First-principles data

r2SCAN gives intermetallic Ba$_3$Pt$_2$ (space group R$\bar{3}$, rhombohedral) a width of the photon-energy range with indefinite permittivity of 0.00 eV, a CIELAB chroma C*$_{ab}$ of 7, a L* of 65, a CIELAB a* of 5, a b* of -5 and a minimum plasma frequency over polarization directions of 1.79 eV. r2SCAN+rVV10 predicts that intermetallic TaMo$_5$ (space group C2/m, monoclinic) has a width of the photon-energy range with indefinite permittivity of 0.00 eV, a CIELAB chroma C*$_{ab}$ of 2, a L* of 81, a CIELAB a* of 2, a b* of -1 and a minimum plasma frequency over polarization directions of 7.16 eV. r2SCAN predicts that intermetallic Mg$_5$Ga$_2$ (space group Ibam, orthorhombic) has a width of the photon-energy range with indefinite permittivity of 0.00 eV, a CIELAB chroma C*$_{ab}$ of 2, a L* of 90, a CIELAB a* of 1, a b* of -1 and a minimum plasma frequency over polarization directions of 4.99 eV. r2SCAN gives intermetallic Sc$_3$Sn$_7$ (space group Cmmm, orthorhombic) a width of the photon-energy range with indefinite permittivity of 0.00 eV, a CIELAB chroma C*$_{ab}$ of 1, a L* of 84, a CIELAB a* of 1, a b* of 0.0 and a minimum plasma frequency over polarization directions of 2.86 eV. r2SCAN gives SmPdZn (space group P-62m) a width of the photon-energy range with indefinite permittivity of 0.00 eV, a CIELAB chroma C*$_{ab}$ of 7, a L* of 78, a CIELAB a* of -2, a b* of 6 and a minimum plasma frequency over polarization directions of 3.25 eV. r2SCAN predicts that LaCoSiN (space group P4/nmm) has a width of the photon-energy range with indefinite permittivity of 0.00 eV, a CIELAB chroma C*$_{ab}$ of 2, a L* of 65, a CIELAB a* of 1, a b* of -2 and a minimum plasma frequency over polarization directions of 3.33 eV. r2SCAN predicts that titanium bismuth telluride (Ti$_3$BiTe) (space group P2$_1$/m, monoclinic) has a width of the photon-energy range with indefinite permittivity of 0.00 eV, a CIELAB chroma C*$_{ab}$ of 4, a L* of 73, a CIELAB a* of 2, a b* of 3 and a minimum plasma frequency over polarization directions of 1.13 eV. r2SCAN gives La2O (space group P4/mmm) a width of the photon-energy range with indefinite permittivity of 0.00 eV, a CIELAB chroma C*$_{ab}$ of 5, a L* of 87, a CIELAB a* of -1, a b* of 4 and a minimum plasma frequency over polarization directions of 5.40 eV.